DFT results

Calculations on Co2 Cu4 Ni5 (space group Cm, monoclinic) with DFT (r2SCAN) yield a D(E) averaged from about 0.4 eV below to about 0.4 eV above EF of 0.838 states/eV per atom, a spin polarisation of the electronic states near the Fermi level of -64.55 % and a maximum local spin moment of 2.013 Bohr magnetons.
With DFT-LDA, we obtain for Mg8In3 (space group C2/m) a D(E) averaged from about 0.4 eV below to about 0.4 eV above EF of 0.401 states/eV per atom.
Calculations on a neutral Ru vacancy (V_Ru) in Rh7 Ru1 (space group Fm-3m, cubic) (supercell size: 32 atoms) with DFT (r2SCAN) yield a D(E) averaged from about 0.4 eV below to about 0.4 eV above EF of 1.200 states/eV per atom.
Calculations on As2 Co2 Fe1 Ta1 (space group Pmc21, orthorhombic) with DFT (r2SCAN) yield a D(E) averaged from about 0.4 eV below to about 0.4 eV above EF of 0.480 states/eV per atom, a spin polarisation of the electronic states near the Fermi level of -25.44 % and a maximum local spin moment of 3.027 Bohr magnetons.